Computed values

[HSEsol] monoclinic AgBr2 in C2/m: magnetic moment = 0.33 μB per atom
[r2SCAN] SrCaPt in Pnma: Bader charge of Pt = -2.47 e
[r2SCAN] monoclinic Co2BeSi in P2_1: volume = 9.8 Å³ per atom
[r2SCAN+U] rhombohedral LiNiF3 in R3c: volume = 10.0 Å³ per atom